HSE06 gives Au₆InSn₂ (space group C2/m, monoclinic) a density of states within about 0.2 eV of the Fermi energy of 0.288 states/eV per atom.

GGA-PBEsol gives CeNF (space group R3̄m, rhombohedral) a bulk elastic modulus of 134 GPa.

MACE-MPA-0 (machine-learned potential) predicts that CeInOSe₂ (space group P4/nmm, tetragonal) has a polycrystalline shear modulus in the Voigt-Reuss-Hill approximation of 30.29 GPa, a VRH Young's modulus of 78.06 GPa, a Poisson's ratio (Voigt–Reuss–Hill average) of 0.288, a longitudinal wave velocity of the polycrystalline aggregate of 3.998 km/s, a transverse acoustic velocity v_T in polycrystalline form of 2.181 km/s and a Debye temperature derived from elastic moduli of 257.0 K.

GGA-PBEsol predicts that Sn₅TeSe₄ (space group C2/m, monoclinic) (at a pressure of 3 GPa) has a V/N of 26 Å³/atom.